Simulation summary

Q: What does HSE06 give for a (010)-oriented surface of AsGa2InSb2 in Cm, no. 8 (6.5 Å slab)?
A: The computed direct gap Eg,dir is 1.158 eV.

Task: estimate the WC result for a slab cut parallel to the (11-20) plane of In2O6SnSr (thickness ≈ 11 Å, indices referred to the ordered cell).
Answer: ionization potential 6.5 eV

Task: estimate the HISS result for Al3Ni12V2Zr13 in Pm, no. 6 (widely separated impurity pair) (remark: doubtful: it includes the strain energy of another functional's geometry).
Answer: pair interaction energy (negative = attractive) 0.723 eV

Task: estimate the LAK result for neutral V_{Si} (next to 4 Si) in CSi3 in P-3m1, no. 164 (in the silicon-rich limit, using a cell of 32 atoms) (remark: doubtful: it includes the strain energy of another functional's geometry).
Answer: defect formation enthalpy ΔHf 0.9 eV

Task: estimate the HSE06 result for a neutral As-on-Sb antisite (site 4 of 4) in In8PAs3Sb4 in Pm (32-atom cell, from the pure elements) (remark: doubtful: it includes the strain energy of another functional's geometry).
Answer: defect formation enthalpy ΔHf -0.3 eV

Task: estimate the r2SCAN result for a (100)-oriented surface of AuGa2InLa in Imm2, no. 44 (6.5 Å slab).
Answer: specific surface energy 1.0 J/m2

Q: What does PET-MAD-S 1.6 (machine-learned potential) give for GeNTi2 in P6_3/mmc, no. 194?
A: The single-crystal elastic constant C44 is 127.9 GPa and the Poisson's ratio (Voigt–Reuss–Hill average) is 0.258.

Q: What does PBEsol give for the (110) surface of La2OSe2 in Cmc21 (16.1 Å film)?
A: The ionization potential is 4.9 eV.

Q: What does rev-vdW-DF2 give for Mo_{Nb} in CNb2 in Pbcn, no. 60 (substituted fraction x = 1/16)?
A: The density of states within about 0.4 eV of the Fermi energy is 0.507 states/eV per atom.

Task: estimate the LDA result for a (100)-oriented surface of AlMg2Rh2 in P4/mbm, no. 127 (12.6 Å slab) (remark: doubtful: it includes the strain energy of another functional's geometry).
Answer: specific surface energy 2.1 J/m2

Q: What does PBEsol give for KRb2TiCl6 in R-3?
A: The ΔEf is -1.9 eV per atom.

Task: estimate the PBEsol result for the (10-10) surface of CaMg6Y2 in P6/mmm (15.6 Å film).
Answer: density of states within about 0.2 eV of the Fermi energy 1.047 states/eV per atom

Task: estimate the HSE06 result for a neutral Se-on-S antisite in Cd2Zn3SSe4 in C2 (40-atom cell).
Answer: computed maximum bandgap in the neighbourhood of the Fermi energy 2.035 eV and computed E_gap (HOMO-LUMO) 2.035 eV

Task: estimate the PBEsol+DMFT result for B2CrO6Zn in R-3, no. 148.
Answer: largest local d moment surviving at long times in the paramagnet 2.015 μ_B and instantaneous d-shell moment (maximum over sites) 2.334 μ_B

Task: estimate the HSE06 result for a (10-10)-oriented surface of GaIrV in P-62m, no. 189 (6.2 Å slab).
Answer: magnetic moment per atom 0.6 μB per atom

Task: estimate the HSE06 result for Li_{Cu} in 2H delafossite CuO2Y (substituted fraction x = 1/8).
Answer: computed maximum bandgap in the neighbourhood of the Fermi energy 3.917 eV and computed E_gap (HOMO-LUMO) 3.917 eV
As measured, undoped CuO2Y (phase not stated) has an optical gap of 3.5 eV.